First-principles data

FeSbV (space group P6_3/mmc, no. 194) by DFT (r2SCAN) → density of states within about 0.2 eV of the Fermi level 1.210 states/eV per atom, spin polarisation near the Fermi level 11.06 %, largest spin moment on one atom 2.146 μB
As2LaZn (space group P4/nmm, no. 129), (100)-oriented surface, film 6.1 angstroms in thickness by DFT (PBEsol) → density of states within about 0.2 eV of the Fermi level 0.430 states/eV per atom